hexagonal elpasolite Cs2NaAlF6 (space group R-3m) was studied in r2SCAN meta-GGA, where its bulk over shear modulus equals 1.95, its longitudinal sound speed equals 3.99 km/s, its transverse sound speed equals 2.20 km/s, its mean sound speed equals 2.45 km/s, its Debye temperature equals 288 K and its minimum lattice thermal conductivity equals 0.73 W/(m K).